Simulation summary

- ordered SrPd2P1.5Sb0.5 (P-4m2, tetragonal): r2SCAN+SOC density of states within about 0.4 eV of the Fermi level 0.463 states/eV per atom
- RbLi2InCl6 (R-3), neutral In interstitial, 30-atom cell: PBEsol net spin moment of the cell 1 μB, largest spin moment on one atom 0.335 μB